{"compound": "bare Cu(110)", "system": "surface Cu atom (bonded to 7 Cu, and to C and Co of the adsorbate; 0.1 Å above the adsorbate-free surface's top heavy atom; one of 3 alike) beside the adsorbed product of the step CoCp(CO)2 → Co(C5H5)(CO)* + CO*, coverage 0.93 per nm²", "method": "r2SCAN+rVV10", "remark": "the product may have lower forms", "length of the shortest copper–copper bond [angstrom]": 2.44, "d_max(Cu–Cu) [angstrom]": 2.57, "Cu(surface)-C(adsorbate) bond distance [angstrom]": 2.25, "Cu(surface)-Co(adsorbate) bond distance [angstrom]": 2.62}